Calculations on fcc Ar in Fm-3m, No. 225 (under 1.5 GPa pressure) with DFT-LDA yield a theoretical band gap of 8.71 eV. In the lab, Ar (fcc, Fm-3m) at ambient pressure shows a band gap of 14.15 eV.

Calculations on PuF$_{3}$ in P6$_{3}$/mmc, No. 194 (+0.8% strain applied along the [11-20] axis) with PET-OMat-S (machine-learned potential) yield a volume of 13.5 Å³/atom.